* F1 Si1 Y1 (Cmcm): r2SCAN meta-GGA formation energy per atom -2.33 eV per atom
* InSb2Se2S2Cl (C2/m): r2SCAN+rVV10 formation energy per atom -0.57 eV per atom
* Bi1 La3 O1 (Pm-3m): r2SCAN+rVV10 formation energy per atom -1.71 eV per atom
* VMn7Co4Zn2Ga2 (P-42m): r2SCAN meta-GGA formation energy per atom -0.14 eV per atom
* Ru2NbIn (Fm-3m): r2SCAN+rVV10 formation energy per atom -0.38 eV per atom
* Ba1 Cs1 Ga1 Sn1 Te4 (P21/c): r2SCAN+rVV10 formation energy per atom -0.97 eV per atom
* Ba2 Sn1 (C2/m): HSE06 hybrid DFT formation energy per atom -0.66 eV per atom
* TiO2 (C2/m): DFT (PBEsol) formation energy per atom -3.08 eV per atom [experimental value: TiO2 (phase not stated): formation enthalpy -3.264 eV/atom (298 K)]
* Ag3 Sb1 Se4 (Pmn21): HSE06 hybrid DFT formation energy per atom -0.21 eV per atom
* Ge1 Ru1 S4 Sn2 (Cc): r2SCAN meta-GGA formation energy per atom -0.36 eV per atom
* O6 Sc2 W1 (P42/mnm): HSE06 hybrid DFT formation energy per atom -3.04 eV per atom
* As2 Ge3 P1 (C2/m): rev-vdW-DF2 formation energy per atom -0.03 eV per atom